Computed values

According to LAK on r2SCAN geometries, Zn2SnO4 (P4122) with Zr replacing 25% of the Sn atoms, i.e. 3.1×10²¹ Zr atoms per cm³ (periodic dopants in the neutral charge state, lattice vectors of the r2SCAN-relaxed undoped host, spin-orbit effects omitted) (remark: not checked against measurements) has a free-carrier-to-dopant ratio n_free/N_dop (carriers in host bands) of 0.00.